Ti2TaMo (space group P4/mmm, tetragonal) by EAM (force field) -> K0 161 GPa